We ran r2SCAN on intermetallic AgCu₄NiBi₂ (Pm) and found that its density of states within about 0.2 eV of the Fermi level is 0.372 states/eV per atom.
We ran r2SCAN+rVV10 on intermetallic SrAu₂GaAl (I4̄m2) (in the SrPt₂GaAl lattice) and found that its density of states within about 0.2 eV of the Fermi level is 0.452 states/eV per atom.